DFT results

We ran r²SCAN on a neutral Ga interstitial in Ca2Ir4Ga3Sn (space group P-4m2) (30-atom cell, from the pure elements) and found that its defect formation energy is 0.66 eV.
We ran PBEsol on a neutral W vacancy in WZn6 (space group Fm-3m) (28-atom cell, Zn-rich) and found that its defect formation energy is 2.36 eV.